Simulation summary

We ran HSE06-D3(BJ)//r2SCAN+rVV10 on the etch step F2(g) → F (on a further Ge) + F (on the site's neighbour Ge and a further Si), with the surface's Ge-Si parted (the first reaction of F2 near the Ge-Ge back bond of (*Ge)(*Si)(*SiF)GeF) on F-terminated Si0.5Ge0.5(100)-(2×1) with one F per dimer atom (near the site: one Ge that starts bonded to Si at 2.37, Ge at 2.43, Ge at 2.45 and Ge at 2.45 Å, 1.22 nm² cell) (remark: not checked against measurements; one random arrangement of the alloy) and found that its adsorption energy before reaction (negative if bound) is 0.02 eV and its reaction energy (from the separated reactants to the product) is -4.84 eV.
We ran HSE06-D3(BJ)//r2SCAN+rVV10 on the ligand transfer F* + Si(CH3)4 → CH3* + SiF(CH3)3, which hands CH3 to a top Hf atom (originally bonded to 6 F) on non-crystalline HfOF2 (1.39 nm² supercell) (remark: not checked against measurements; one site of one small amorphous model) and found that its adsorption energy before reaction (negative if bound) is -0.86 eV, its reaction energy (from the separated reactants to the separated products) is 0.70 eV, its reaction energy (from the separated reactants to the adsorbed products, before desorption) is -0.05 eV and its desorption energy of the gaseous product is 0.75 eV.
We ran r2SCAN+rVV10 on the etch step (*N)2SiF2 + H(g) → (*N)SiF2• + *NH (H• breaking the Si-N back bond, from the N side; once the site has reacted with 1 HF; the site also has a dative bond to *NH2) on NH2/NH-terminated β-Si3N4(0001) (6.0 and 6.0 nm⁻², respectively) (1.50 nm² supercell) (remark: not checked against measurements) and found that its adsorption energy before reaction (negative if bound) is -0.16 eV.
We ran r2SCAN+rVV10 on the reaction AsH2C(CH3)3(g) + CH3* → AsHC(CH3)3* + CH4(g) (exchange with a surface group; the molecule's H atom bonds to the surface group's C atom, and the rest of the molecule stays on the surface) at a surface Ga atom on GaP(001) in its 2×4 mixed-dimer structure, otherwise bare (H on an adjacent P atom, 2.36 nm² surface cell) (remark: not checked against measurements) and found that its adsorption energy before reaction (negative if bound) is -1.02 eV, its reaction energy (from the separated reactants to the separated products) is -1.25 eV, its reaction energy (from the separated reactants to the adsorbed products, before desorption) is -1.40 eV and its desorption energy of the gaseous product is 0.15 eV.
We ran HSE06-D3(BJ)//r2SCAN+rVV10 on the reaction O-Cu(hfac)* + HCOOH → O-Cu(O2CH)* + Hhfac (co-reactant's ligand exchange; following O-H* + Cu(hfac)2 → O-Cu(hfac)* + Hhfac; the grafted Cu is bonded to one O of the surface) on α-cristobalite SiO2(101) with 4.9 single silanols per nm² (1.63 nm² cell) (remark: not checked against measurements) and found that its adsorption energy before reaction (negative if bound) is -1.15 eV, its reaction energy (from the separated reactants to the separated products) is 0.81 eV, its reaction energy (from the separated reactants to the separated products, at the best site found) is 0.43 eV, its reaction energy (from the separated reactants to the adsorbed products, before desorption) is -0.14 eV and its desorption energy of the gaseous product is 0.95 eV.
When the etch step NF3(g) → F (on 1 Si) + NF2 (on 1 Si) (NF3 breaking its N-F bond) on clean 2×2 adatom–rest-atom reconstructed Si(111) (1.54 nm² supercell) is calculated with r2SCAN+rVV10 (remark: not checked against measurements), the adsorption energy before reaction (negative if bound) is -0.22 eV and the reaction energy (from the separated reactants to the product) is -5.01 eV.
When the etch step (*Ge)3Ge(CH3) + H2O(g) → (*Ge)2Ge(CH3)(OH) + *GeH (H2O breaking the Ge-Ge back bond) on Ge(111) surface with each topmost Ge atom bonded to one H atom (cell area 1.25 nm²) is calculated with r2SCAN+rVV10 (remark: not checked against measurements), the adsorption energy before reaction (negative if bound) is -0.13 eV and the reaction energy (from the separated reactants to the product) is 0.96 eV.
When the reaction MoCl5 → MoCl4* + Cl* (dissociative adsorption) on bare Ir(111) facet (1.02 nm² supercell) is calculated with r2SCAN+rVV10 (remark: not checked against measurements), the adsorption energy before reaction (negative if bound) is -4.16 eV, the reaction energy (from the separated reactants to the product) is -4.40 eV and the reaction energy (from the separated reactants to the product, at the best site found) is -4.46 eV.